Q: What does r2SCAN-D4//ωB97X-D3(BJ) give for the gas-phase protolysis Co(EtCp)2 + HCl → Co(EtCp)Cl + EtCpH (EtCpH: 1-ethylcyclopentadiene) (remark: the same calculation in ωB97M-V missed its lab check on activation energies; part of the path wasn't followed, so the barrier may be higher)?
A: The enthalpy of activation at 298 K relative to the separated reactants on the quartet path is 80.2 kJ mol⁻¹.

Task: estimate the r2SCAN-D4//ωB97X-D3(BJ) (ωB97X-V for some structures) result for the gas-phase formation of W(CH3CH2O)Cl5 and HCl from WCl6 and CH3CH2OH by protonolysis (remark: the same calculation in ωB97M-V missed its lab check on activation energies; part of the path wasn't followed, so the barrier may be higher).
Answer: activation enthalpy ΔH‡ at 298 K for the singlet pathway from isolated reactants 54.3 kJ mol⁻¹

Q: What does PW6B95-D3(BJ)//ωB97X-D3(BJ) give for the gas-phase ligand-exchange reaction SiBr4 + SiCl4 → SiBr3Cl + SiBrCl3 (remark: not checked against measurements)?
A: The activation enthalpy ΔH‡ at 298 K for the singlet pathway from isolated reactants is 199.9 kJ mol⁻¹.

Q: What does ωB97M-V//ωB97X-D3(BJ) give for the gas-phase protolysis SiBr3OH + H2O → SiBr2(OH)2 + HBr (remark: this method missed its lab check on activation energies; part of the path wasn't followed, so the barrier may be higher)?
A: The activation enthalpy ΔH‡ at 298 K for the singlet pathway from isolated reactants is 51.6 kJ mol⁻¹.

Task: estimate the ωB97M-V//ωB97X-D3(BJ) result for the gas-phase ligand transfer Pt(acac)2 + SiH2Cl2 -> PtH(acac) + SiHCl2OC(CH3)(CHC(CH3)(O)) (acac: acetylacetonate) (remark: not checked against measurements).
Answer: activation enthalpy ΔH‡ at 298 K for the singlet pathway from isolated reactants 101.6 kJ mol⁻¹

Q: What does r2SCAN-D4//ωB97X-D3(BJ) give for the gas-phase silylation TaH3Cp2 + SiH4 → TaH3(SiH3)Cp + CpH (remark: not checked against measurements; the saddle lies below the separated products)?
A: The activation enthalpy ΔH‡ at 298 K for the singlet pathway from isolated reactants is 182.2 kJ mol⁻¹.

Task: estimate the ωB97M-V//ωB97X-D3(BJ) result for the gas-phase protolysis HfH(CH3O)3 + H2 → HfH2(CH3O)2 + CH3OH (remark: this method missed its lab check on activation energies; the saddle lies below the separated products).
Answer: activation enthalpy ΔH‡ at 298 K for the singlet pathway from isolated reactants 133.6 kJ mol⁻¹

Task: estimate the PBE0-D3(BJ)//ωB97X-D3(BJ) result for the formation of AlH(CH2)(CH3) and HF from AlH(CH3)2 and a free F atom via gas-phase abstraction (remark: the same calculation in ωB97M-V missed its lab check on activation energies; the saddle lies below the separated products).
Answer: 298 K activation enthalpy for the doublet channel measured from the separated-reactant asymptote -189.9 kJ mol⁻¹

Task: estimate the PW6B95-D3(BJ)//ωB97X-D3(BJ) result for the gas-phase protolysis MoCp2Cl2 + CH3OH → Mo(CH3O)CpCl2 + CpH (remark: the same calculation in ωB97M-V missed its lab check on activation energies).
Answer: enthalpic barrier at 298 K from infinitely separated reactants along the triplet reaction path 112.0 kJ mol⁻¹

Q: What does PBE0-D3(BJ)//ωB97X-D3(BJ) give for the gas-phase formation of Ga(CH3)(OH)2 and CH4 from Ga(CH3)2(OH) and H2O by protonolysis (remark: the same calculation in ωB97M-V missed its lab check on activation energies)?
A: The activation enthalpy ΔH‡ at 298 K for the singlet pathway from isolated reactants is 46.3 kJ mol⁻¹.

Task: estimate the ωB97M-V//ωB97X-D3(BJ) result for the gas-phase protolysis Nb(N(CH3)2)5 + N2H4 → Nb(N(CH3)2)4(NH2NH) + HN(CH3)2 (remark: this method missed its lab check on activation energies).
Answer: activation enthalpy ΔH‡ at 298 K for the singlet pathway from isolated reactants 28.2 kJ mol⁻¹

Q: What does r2SCAN-D4//ωB97X-D3(BJ) give for the gas-phase oxidative addition Ir(EtCp)(CO) + CH4 → IrH(EtCp)(CH3)(CO) (remark: the same calculation in ωB97M-V missed its lab check on activation energies; strong spin-orbit coupling is left out)?
A: The enthalpic barrier at 298 K from infinitely separated reactants along the triplet reaction path is 126.3 kJ mol⁻¹.

Task: estimate the ωB97M-V//ωB97X-D3(BJ) result for the gas-phase abstraction Pt(CH3)2(cod) + O → Pt(cyclo[CH2CH2CHCHCH2CHCHCH])(CH3)2 + OH (cod: 1,5-cyclooctadiene) (remark: this method missed its lab check on activation energies).
Answer: enthalpic barrier at 298 K from infinitely separated reactants along the triplet reaction path -29.5 kJ mol⁻¹

Q: What does r2SCAN-D4//ωB97X-D3(BJ) give for the gas-phase oxidative addition Mo(C6H6)(CO)2 + SiH2Cl2 → Mo(SiH2Cl)(C6H6)Cl(CO)2 (remark: the same calculation in ωB97M-V missed its lab check on activation energies; part of the path wasn't followed, so the barrier may be higher)?
A: The activation enthalpy ΔH‡ at 298 K for the singlet pathway from isolated reactants is -54.9 kJ mol⁻¹.

Task: estimate the PBE0-D3(BJ)//ωB97X-D3(BJ) (ωB97X-V for some structures) result for the gas-phase addition Mo((CH3)3CN)2Cl2 + N2H4 → Mo((CH3)3CNH)((CH3)3CN)(NH2NH)Cl2 (remark: not checked against measurements).
Answer: activation enthalpy ΔH‡ at 298 K for the singlet pathway from isolated reactants 48.2 kJ mol⁻¹

Q: What does PW6B95-D3(BJ)//ωB97X-D3(BJ) give for the gas-phase ligand exchange GeH3CH2CH3 + Zn(C2H5)2 → GeH2(CH2CH3)2 + ZnH(C2H5) (remark: not checked against measurements)?
A: The activation enthalpy ΔH‡ at 298 K for the singlet pathway from isolated reactants is 130.8 kJ mol⁻¹.

Q: What does PW6B95-D3(BJ)//ωB97X-D3(BJ) give for the gas-phase oxidative addition Rh(C2H4)2(acac) + H2S → RhH(C2H4)2(acac)(SH) (acac: acetylacetonate) (remark: the same calculation in ωB97M-V missed its lab check on activation energies)?
A: The activation enthalpy ΔH‡ at 298 K for the singlet pathway from isolated reactants is 68.3 kJ mol⁻¹.

Q: What does PBE0-D3(BJ)//ωB97X-D3(BJ) give for the homogeneous gas reaction Sn(CH3)4 + CH3 → Sn(CH2)(CH3)3 + CH4 (abstraction route) (remark: the same calculation in ωB97M-V missed its lab check on activation energies)?
A: The 298 K activation enthalpy for the doublet channel measured from the separated-reactant asymptote is 38.7 kJ mol⁻¹.

Task: estimate the PBE0-D3(BJ)//ωB97X-D3(BJ) (ωB97X-V for some structures) result for the gas-phase formation of ReCl4I and HCl from ReCl5 and HI by protonolysis (remark: the same calculation in ωB97M-V missed its lab check on activation energies; strong spin-orbit coupling is left out).
Answer: enthalpic barrier at 298 K from infinitely separated reactants along the triplet reaction path 4.6 kJ mol⁻¹

Task: estimate the PBE0-D3(BJ)//ωB97X-D3(BJ) result for the gas-phase formation of Hf(OH)4 and HF from Hf(OH)3F and H2O by protonolysis (remark: the same calculation in ωB97M-V missed its lab check on activation energies; the saddle lies below the separated products).
Answer: activation enthalpy ΔH‡ at 298 K for the singlet pathway from isolated reactants 9.7 kJ mol⁻¹

Task: estimate the PW6B95-D3(BJ)//ωB97X-D3(BJ) result for the gas-phase protolysis Ru(Me-amd)2(CO)2 + N2H4 → Ru(Me-amd)(NH2NH)(CO)2 + HMe-amd (HMe-amd: N,N'-dimethylacetamidine, Me-amd: N,N'-dimethylacetamidinate) (remark: the same calculation in ωB97M-V missed its lab check on activation energies; the saddle lies below the separated products).
Answer: activation enthalpy ΔH‡ at 298 K for the singlet pathway from isolated reactants -14.7 kJ mol⁻¹

Q: What does PBE0-D3(BJ)//ωB97X-D3(BJ) give for the gas-phase ligand-exchange reaction SiHF3 + SiH4 → SiH2F2 + SiH3F (remark: not checked against measurements)?
A: The activation enthalpy ΔH‡ at 298 K for the singlet pathway from isolated reactants is 167.0 kJ mol⁻¹.

Task: estimate the ωB97M-V//ωB97X-D3(BJ) result for the gas-phase abstraction Pt(MeCp)(CH3)3 + CF3 → Pt(MeCp)(CH2)(CH3)2 + CHF3 (remark: this method missed its lab check on activation energies).
Answer: 298 K activation enthalpy for the doublet channel measured from the separated-reactant asymptote 15.6 kJ mol⁻¹

Task: estimate the PW6B95-D3(BJ)//ωB97X-D3(BJ) result for the gas-phase ligand exchange AlH(CH3)2 + GeH4 → AlH2(CH3) + GeH3CH3 (remark: not checked against measurements).
Answer: activation enthalpy ΔH‡ at 298 K for the singlet pathway from isolated reactants 102.7 kJ mol⁻¹

Task: estimate the PW6B95-D3(BJ)//ωB97X-D3(BJ) result for the gas-phase abstraction Ni(Me-amd)2 + CH3 → Ni(CH3NC(CH3)NCH2)(Me-amd) + CH4 (Me-amd: N,N'-dimethylacetamidinate) (remark: the same calculation in ωB97M-V missed its lab check on activation energies).
Answer: 298 K activation enthalpy for the doublet channel measured from the separated-reactant asymptote 15.2 kJ mol⁻¹

Task: estimate the r2SCAN-D4//ωB97X-D3(BJ) result for the gas-phase formation of ZrBrF3 and HF from ZrF4 and HBr by protonolysis (remark: the same calculation in ωB97M-V missed its lab check on activation energies; the saddle lies below the separated products).
Answer: activation enthalpy ΔH‡ at 298 K for the singlet pathway from isolated reactants 2.7 kJ mol⁻¹

Q: What does ωB97M-V//ωB97X-D3(BJ) give for the gas-phase protolysis Ta(CH3)3Cl2 + CH3OH → Ta(CH3O)(CH3)2Cl2 + CH4 (remark: this method missed its lab check on activation energies)?
A: The activation enthalpy ΔH‡ at 298 K for the singlet pathway from isolated reactants is 26.6 kJ mol⁻¹.

Task: estimate the PBE0-D3(BJ)//ωB97X-D3(BJ) result for the gas-phase reaction Mo(N(CH3)2)4 + cyclo[NHSiH2NHSiH2] → Mo(cyclo[NSiH2NHSiH2])(N(CH3)2)3 + HN(CH3)2 (second reactant: a molecular model of a silazane ring of two Si; surface modeled: silicon nitride) (remark: not checked against measurements; a structure keeps a stray imaginary mode).
Answer: activation enthalpy ΔH‡ at 298 K for the singlet pathway from isolated reactants 39.6 kJ mol⁻¹

Task: estimate the PBE0-D3(BJ)//ωB97X-D3(BJ) result for the gas-phase reaction Hf(MeCp)2(CH3)2 + cyclo[NHSiH2NHSiH2] → Hf(NHSiH2NHSiH2CH3)(MeCp)2(CH3) (second reactant: a molecular model of a silazane ring of two Si; surface modeled: silicon nitride) (remark: not checked against measurements; a structure keeps a stray imaginary mode).
Answer: activation enthalpy ΔH‡ at 298 K for the singlet pathway from isolated reactants 42.1 kJ mol⁻¹

Q: What does r2SCAN-D4//ωB97X-D3(BJ) give for the gas-phase abstraction In(CH3)3 + NH2 → In(CH2)(CH3)2 + NH3 (remark: the same calculation in ωB97M-V missed its lab check on activation energies)?
A: The 298 K activation enthalpy for the doublet channel measured from the separated-reactant asymptote is -4.9 kJ mol⁻¹.

Task: estimate the ωB97M-V//ωB97X-D3(BJ) result for the gas-phase oxidative addition MoI4 + CH4 → MoH(CH3)I4 (remark: this method missed its lab check on activation energies).
Answer: activation enthalpy ΔH‡ at 298 K for the singlet pathway from isolated reactants 215.1 kJ mol⁻¹

Task: estimate the ωB97M-V//ωB97X-D3(BJ) result for the gas-phase protolysis Pt(CH3)3Cp + HCOOH → Pt(HCOO)(CH3)3 + CpH (remark: this method missed its lab check on activation energies; part of the path wasn't followed, so the barrier may be higher).
Answer: activation enthalpy ΔH‡ at 298 K for the singlet pathway from isolated reactants 72.9 kJ mol⁻¹